Calculated properties

Within r2SCAN+rVV10, the reaction Cl* + MoO2Cl2 → MoO2Cl3* (bound by one of its O in the place of that Cl) on chlorinated (-111) face of monoclinic-phase HfO₂ with 2.3 singly coordinated and 6.9 bridging Cl ligands per nm² (1.31 nm² supercell) (remark: includes the strain of a crowded layer) is found to have a length of the new Mo-Cl bond in the product of 2.30 Å and a length of the new O-Hf bond in the product of 2.07 Å.